Simulation summary

1. CoPtGeSi (No. 99), using the PtTiGeSi cell parameters: MVS net spin moment 0.18 μB per atom
2. C₁₃H₁₂N₂O₂ (No. 2), under 3 GPa: DSH computed smallest direct gap 4.810 eV
3. intermetallic Al₇Ni₅ (No. 25): PBEsol computed energy band gap 0.00 eV
4. Co4AgRu5 (P4/mmm): vdW-DF-C09 (remark: doubtful) net spin moment 0.34 μB per atom
5. Cs3Rb2CuSbAs (R3m): revTPSS hole eff. mass (directional harmonic avg.) 1.126 m₀
6. Li₂UO₄ (lithium uranium oxide) (No. 65): GAM (remark: without LO-TO splitting) highest-frequency Γ mode without LO–TO splitting 735 1/cm
7. intermetallic Mo₈Al (No. 12): PBEsol (remark: doubtful: it relaxed to a cell whose proportions differ from the given one's by over 8%) atomic volume 15.2 Å^3/atom
8. BaYSe2Cl (P4/mmm): mBEEF hole eff. mass (directional harmonic avg.) 0.584 m₀
9. ZrSnSSe3, sheet: HSE06 computed smallest direct gap 1.251 eV
10. intermetallic CuNi (No. 51): r²SCAN formation energy 0.09 eV atom⁻¹
11. intermetallic SrAuIn (No. 62): r²SCAN density of states within about 0.4 eV of the Fermi energy 0.464 states/eV per atom
12. MoNi5 (P-62m), at 10 GPa: r²SCAN a 4.312 Å, c lattice constant 4.018 Å, density 9.995 g/cc, average nearest-neighbor distance 2.458 Å, shortest bond length from Mo to its first coordination sphere 2.490 Å, longest Mo–neighbour distance in the first coordination sphere 2.499 Å
13. PuSi (Pm-3m): HISS computed energy band gap 0.00 eV
14. Ca₂NiPdO₆ (calcium nickel palladium oxide) (No. 146): CAM-B3LYP computed energy band gap 5.91 eV
15. MgPb₅Se₆ (magnesium lead selenide) (No. 155): LAK atomic volume 35.7 Å^3/atom
16. Ti₃AlC₂ (titanium aluminum carbide) (No. 194), (112̄0) biaxial strain, ε = -1%: PBEsol atomic volume 12.2 Å^3/atom